Computed values

compound & symmetry & theory & net spin moment [μB/atom] \\
\hline
Y$_{12}$Ru$_{3}$In$_{2}$ & I4/mmm & r²SCAN & 0.08 \\
VMoTe$_{4}$ & Cm & r2SCAN+rVV10 & 0.00 \\
GdBiI$_{6}$ & C2 & r2SCAN+rVV10 & 0.88 \\
RbPdInCl$_{6}$ & P312 & r2SCAN+rVV10 & 0.00 \\